r²SCAN+rVV10 gives LiAs4O6Cl in R-3m a density of 3.49 g/cm³ and a cohesive energy of 4.07 eV/atom.
DFT (PBE) gives Y2FeCo3 in P63/mmc a theoretical band gap of 0.0 eV.
r²SCAN+U gives RbFe2F6 in Imma an energy of formation of -2.7 eV per atom.
r²SCAN+rVV10 predicts that LuBi2O4Br in P4/mmm has a net moment of 0.0 μB per atom.
r2SCAN meta-GGA gives CeNiCu in Pnma an energy of formation of -0.2 eV per atom.
r2SCAN meta-GGA predicts that GdZnSi in I-4m2 has a largest atomic moment of 7.21 μB, a magnetisation of 1.44 T, a size of the spin polarisation at Fermi level of 30 % and a lead of parallel spins over the best other order of 5 meV per magnetic atom.
r2SCAN meta-GGA predicts that Cr2Mo2Si2N7 in P-3m1 has a volume of 10 Å³ per atom.
HSE06 hybrid DFT predicts that HgPdS2 in C2/m has a theoretical band gap of 1.7 eV.
r²SCAN+rVV10 predicts that BrF2 in P1 has a net moment of 0.0 μB per atom.
r²SCAN+U gives Ba2NbVO6 in I4/mmm a net moment of 0.0 μB per atom.
r2SCAN meta-GGA gives NaRuGe in I-42m a volume of 19 Å³ per atom.
r²SCAN+U gives Fe3O4 in C2/m an energy of formation of -1.6 eV per atom. As measured, Fe3O4 (Fd-3m) has a formation enthalpy of -1118.4 kJ/mol.
r2SCAN meta-GGA gives RaMn2Bi2 in Pnma a density of 7.82 g/cm³, an energy above competing phases of 57 meV/atom and a cohesive energy of 2.95 eV/atom.
r2SCAN meta-GGA predicts that BaSrPtH6 in Pbam has an energy of formation of -0.7 eV per atom.
G0W0@r²SCAN gives Cs2SrCaH6 in Fm-3m a theoretical excess of the least direct gap over the band gap by G0W0, before the exciton of 0.00 eV.
DFT (PBEsol) predicts that CoH3TeO6 in P63 (compare: mixture) has a band gap in PBEsol of 1.45 eV.
HSE06 hybrid DFT predicts that Ca2H(BH4)3 in P1 has a theoretical least direct gap of 3.94 eV.
DFT (PBEsol) gives SmMnCoSiC in C2/m a volume of 13 Å³ per atom.
DFT (PBE) gives PuPd3B2 in P6/mmm a density of 11.39 g/cm³, an energy above competing phases of 218 meV/atom, a cohesive energy of 4.76 eV/atom and a states at Fermi level of 1.00 per eV per atom.
r²SCAN+U gives Na3Fe(PO4)2 in C2/c a volume of 11 Å³ per atom.
an optimally tuned hybrid (PBE-based) gives AgI in Fm-3m a tuned share of exact exchange at short range of 33.9 % and a spread of the Wannier function that it's tuned on of 2.63 Å².
r2SCAN meta-GGA predicts that Ta5O8Cl7 in Cmmm has an energy of formation of -2.4 eV per atom.
r2SCAN meta-GGA gives YMn2Ir4Si2 in I4/mmm a volume of 15 Å³ per atom.
DFT (PBE) gives ZrNi5 in P6/mmm a volume of 13 Å³ per atom.